{"compound": "beta-Ga2O3", "space_group": "C2/m, monoclinic", "system": "Ca-Fe pair (Ca_Ga–Fe_Ga), charge +1, spin 3/2, on the Ga site with 6 O at a mean 2.00 Å and the Ga site with 6 O at a mean 2.00 Å, about C1 symmetry, nucleus: Ca with 6 O at 2.14 to 2.35 Å, part of the defect, 3.13 Å from the atom with the most spin", "method": "PBEsol on HSE06 geometries", "remark": "the ground state is unsure; the isotropic part lacks core polarization", "a_iso for calcium-43 [MHz]": -2.13, "anisotropic ⁴³Ca hyperfine constant b (A∥ = a + 2b) [MHz]": -0.73}
{"compound": "alpha-Al2O3", "space_group": "R-3c, rhombohedral", "system": "Ca-Si pair (Ca_Al–Si_Al), charge +2, spin 1, about C1 symmetry, nucleus: Ca with 6 O at 2.07 to 2.35 Å, part of the defect, 4.13 Å from the atom with the most spin", "method": "PBEsol on HSE06 geometries", "remark": "the isotropic part lacks core polarization", "a_iso for calcium-43 [MHz]": -7.80, "anisotropic ⁴³Ca hyperfine constant b (A∥ = a + 2b) [MHz]": -1.62}